DFT results

When BaCaSb3 (Pnna) is calculated with r2SCAN+rVV10, the magnetization M is 0.00 μB/atom.
When Gd2FeSbO7 (Imma) is calculated with r2SCAN+U (remark: the magnetic order is undecided), the magnetization M is 0.00 μB/atom.